r²SCAN+rVV10 gives Ba3(BO3)P (P63/mmc) a crystal density of 4.73 g/cm3, an energy relative to competing phases of -35 meV per atom and a cohesive energy of 5.68 eV per atom.
DFT-PBE predicts that CsFeHgAs (P4/nmm) has a calculated E_gap of 0.00 eV.